Computed values

r2SCAN+rVV10 run on tetragonal P42/nmc Hf₀.₅Zr₀.₅O₂ with Al and P substituting 3.12% and 3.12% of the cations, respectively, zero stress, one Hf₁₅Zr₁₅AlPO₆₄ special quasirandom structure (SQS) (remark: the tetragonal cell is distorted, and is tetragonal only on average; the cell is held, and may deform if free) finished: effective infrared-active mode frequency = 215 cm⁻¹
r2SCAN+rVV10 run on tetragonal (P42/nmc) Hf0.5Zr0.5O2 with C on 1.56% of the anion sites and compensating vacancies on 1.56% of the O sites, stress-free, one quasi-random Hf16Zr16CO62 cell (remark: the cell is held, and may deform if free) finished: effective infrared-active mode frequency = 191 cm⁻¹